Formula	Symmetry	System	Functional	Remark	Formation energy [eV]
Sr$_{2}$PtNSb	No. 123	V$_{Sb}$[0] center, supercell size: 30 atoms, reference: pure elements	r2SCAN+SOC	doubtful: it includes the strain energy of another functional's geometry	1.45
HfTi$_{4}$N	No. 2	V$_{Ti}$[0] center (13-fold site), supercell size: 36 atoms, reference: pure elements	rev-vdW-DF2	doubtful: it includes the strain energy of another functional's geometry	3.07
Ir3Cu	C2/m	neutral Ir vacancy (next to 4 Cu and 8 Ir), 36-atom cell, Ir-rich	r2SCAN+SOC	doubtful: it includes the strain energy of another functional's geometry	1.71
Hg$_{3}$Zn$_{5}$S$_{4}$Te$_{4}$	No. 6	Hg$_{i}$[0] center, supercell size: 32 atoms, reference: pure elements	MS-PBEl	doubtful: it includes the strain energy of another functional's geometry	2.13
KNaSn$_{2}$Cl$_{6}$	No. 146	V$_{Cl}$[0] center (site 2 of 2), supercell size: 40 atoms, reference: pure elements	PBEsol+D3(BJ)	doubtful: it includes the strain energy of another functional's geometry	3.39
Ca$_{2}$HgBr$_{6}$	No. 12	Hg$_{i}$[0] center, supercell size: 27 atoms, reference: pure elements	HSE06+D3(BJ)	doubtful: it includes the strain energy of another functional's geometry	0.78
Sr$_{2}$Ir$_{2}$InSi	No. 99	V$_{Sr}$[0] center (9-fold site), supercell size: 24 atoms, reference: pure elements	PET-OMAD-S (machine-learned potential)	-	1.63
Y$_{6}$ScGaN$_{8}$	No. 166	Y$_{i}$[0] center, supercell size: 48 atoms, reference: pure elements	vdW-DF2	doubtful: it includes the strain energy of another functional's geometry	8.36
MgSc$_{2}$MoO$_{6}$	No. 146	V$_{Mo}$[0] center, supercell size: 40 atoms, reference: pure elements	TM	doubtful: it includes the strain energy of another functional's geometry	1.32
Sr$_{2}$AlNbO$_{6}$	No. 87	V$_{Sr}$[0] center, supercell size: 40 atoms, reference: pure elements	HSE	doubtful: it includes the strain energy of another functional's geometry	10.42
InB$_{5}$N$_{4}$As$_{2}$	No. 8	V$_{B}$[0] center (site 3 of 5), supercell size: 36 atoms, reference: pure elements	GGA-PBEsol	-	-1.45
TeAs$_{2}$	No. 164	V$_{As}$[0] center (site 1 of 3), in the tellurium-rich limit, using a cell of 63 atoms	rVV10	doubtful	1.48
In$_{4}$Ga$_{2}$P$_{3}$As$_{3}$	No. 115	In$_{As}$[0] center (next to 4 Ga), supercell size: 24 atoms, reference: pure elements	r²SCAN	doubtful	2.43
Zr$_{2}$N$_{2}$O	No. 139	Zr$_{i}$[0] center, supercell size: 25 atoms, reference: pure elements	r2SCAN+D3(BJ)	-	1.72
Na$_{2}$HOBr	No. 11	V$_{Na}$[0] center (4-fold site), supercell size: 30 atoms, reference: pure elements	SevenNet-l3i5 (machine-learned potential)	-	3.12
Mg$_{3}$Ag$_{2}$Ga$_{4}$Al$_{2}$	No. 164	V$_{Ga}$[0] center (10-fold site), supercell size: 44 atoms, reference: pure elements	HSE	doubtful: it includes the strain energy of another functional's geometry	-0.06